formula & system & method & remark & result \\
\hline
ZrSSe (Se-Zr-S from the top) on SnS2 in the AbC AbC stacking & stacking listed bottom to top, anions in uppercase, layers strained to a common in-plane lattice constant & optB86b-vdW & not checked against measurements & potential step ΔV (upper minus lower vacuum) 41.7 mV; rigid-layer shear mode frequency 19.1 cm^-1; rigid-layer compressional mode frequency 34.8 cm^-1 \\
PtSSe(Se-Pt-S)/PtSe2, halfway between AbC AcB and AbC BaC, PtSSe on top and its atoms listed from the bottom & stacking listed bottom to top, anions in uppercase, layers strained to a common in-plane lattice constant & optB86b-vdW & not checked against measurements & potential step ΔV (upper minus lower vacuum) -696.6 mV \\